First-principles data

| Compound | Symmetry | Functional | Isotropic shear modulus μ (Hill approximation) [GPa] | Young's modulus E in the Hill approximation [GPa] | Elastic tensor component C11 [GPa] | Elastic tensor component C12 [GPa] | Elastic tensor component C13 [GPa] | Elastic tensor component C33 [GPa] |
|---|---|---|---|---|---|---|---|---|
| hexagonal MnMoCS | P-6m2 | MACE-MPA-0 (machine-learned potential) | 37.55 | 102.3 | 198.3 | 77.77 | 87.85 | 209.0 |